DFT results

Ba3Sc2HfO9 (P-3m1), neutral Ba vacancy (site 1 of 2), 30-atom cell, from the pure elements by r2SCAN meta-GGA => defect formation energy 10.34 eV
TiCuGeSi (P4/nmm) by EV93 => density of electronic states g(E) within roughly 0.4 eV on either side of the Fermi level 0.450 states/eV per atom